Simulation summary

With vdW-DF2, we obtain for Se substituting for N (site 1 of 4) in Hf3N2O3 in Cm (1 in 8) (remark: doubtful: it includes the strain energy of another functional's geometry) a substitution energy E_sub of 4.22 eV. With PET-OMAD-S (machine-learned potential), we obtain for a neutral Cu-on-Au antisite in Pd5Au2Cu in I4/mmm (32-atom cell, from the pure elements) an E_f of 0.11 eV. Calculations on a zinc-on-indium substitution (site 1 of 2) in orthorhombic Ca₂In₃ in Fdd2 (1/18 substitution) with vdW-DF-cx yield an average DOS within approximately ±0.4 eV of the Fermi level of 0.504 states/eV per atom. Calculations on the (010) surface of Na2AuCoO4 in Amm2 (3.6 Å film) with PBEsol+U (remark: not the ground state) yield a largest local spin magnetic moment μ_spin of 1.721 μB.